{"compound": "Bi8Ca8GaSe32Y7", "space_group": "Cm, no. 8", "method": "DFT (r2SCAN)", "direction-averaged CLTE at room temperature (full QHA with r2SCAN) [10⁻⁶/K]": 12.9, "r²SCAN fraction of the positive part of CTE(300 K) compensated by modes with γi < 0 [%]": 0.00}
{"compound": "cubic Laves phase LaAl2", "space_group": "Fd-3m", "method": "r²SCAN+rVV10", "direction-averaged CLTE at room temperature (full QHA with r2SCAN) [10⁻⁶/K]": 11.7, "r²SCAN fraction of the positive part of CTE(300 K) compensated by modes with γi < 0 [%]": 0.00}
{"compound": "Fe3IrSc2", "space_group": "R-3m, no. 166", "method": "DFT (r2SCAN)", "direction-averaged CLTE at room temperature (full QHA with r2SCAN) [10⁻⁶/K]": 8.6, "r²SCAN fraction of the positive part of CTE(300 K) compensated by modes with γi < 0 [%]": 0.00}
{"compound": "LiN5Zr4", "space_group": "I4/m, no. 87", "method": "DFT (r2SCAN)", "direction-averaged CLTE at room temperature (full QHA with r2SCAN) [10⁻⁶/K]": 7.8, "r²SCAN fraction of the positive part of CTE(300 K) compensated by modes with γi < 0 [%]": 0.00}
{"compound": "Ag2CdGeTe4", "space_group": "I-4, no. 82", "method": "r²SCAN+rVV10", "direction-averaged CLTE at room temperature (full QHA with r2SCAN) [10⁻⁶/K]": 5.7, "r²SCAN fraction of the positive part of CTE(300 K) compensated by modes with γi < 0 [%]": 51}
{"compound": "Dy2NiSb4", "space_group": "P-4m2, no. 115", "method": "r²SCAN+rVV10", "direction-averaged CLTE at room temperature (full QHA with r2SCAN) [10⁻⁶/K]": 12.0, "r²SCAN fraction of the positive part of CTE(300 K) compensated by modes with γi < 0 [%]": 0.00}
{"compound": "Al8Fe4La", "space_group": "I4/mmm, no. 139", "method": "DFT (r2SCAN)", "direction-averaged CLTE at room temperature (full QHA with r2SCAN) [10⁻⁶/K]": 12.2, "r²SCAN fraction of the positive part of CTE(300 K) compensated by modes with γi < 0 [%]": 0.00}
{"compound": "CdBeSe2", "space_group": "Pna21", "method": "r²SCAN+rVV10", "direction-averaged CLTE at room temperature (full QHA with r2SCAN) [10⁻⁶/K]": 7.8, "r²SCAN fraction of the positive part of CTE(300 K) compensated by modes with γi < 0 [%]": 7}
{"compound": "O6PtSr4", "space_group": "R-3c, no. 167", "method": "DFT (r2SCAN)", "direction-averaged CLTE at room temperature (full QHA with r2SCAN) [10⁻⁶/K]": 12.4, "r²SCAN fraction of the positive part of CTE(300 K) compensated by modes with γi < 0 [%]": 0.00}
{"compound": "As2CaNi2Zr", "space_group": "P-3m1, no. 164", "method": "DFT (r2SCAN)", "direction-averaged CLTE at room temperature (full QHA with r2SCAN) [10⁻⁶/K]": 11.6, "r²SCAN fraction of the positive part of CTE(300 K) compensated by modes with γi < 0 [%]": 0.00}
{"compound": "Sb4Ta5", "space_group": "I4/m, no. 87", "method": "DFT (r2SCAN)", "direction-averaged CLTE at room temperature (full QHA with r2SCAN) [10⁻⁶/K]": 8.9, "r²SCAN fraction of the positive part of CTE(300 K) compensated by modes with γi < 0 [%]": 0.00}
{"compound": "O6SbScSr2", "space_group": "P2_1/c, no. 14", "method": "DFT (r2SCAN)", "direction-averaged CLTE at room temperature (full QHA with r2SCAN) [10⁻⁶/K]": 9.0, "r²SCAN fraction of the positive part of CTE(300 K) compensated by modes with γi < 0 [%]": 0.00}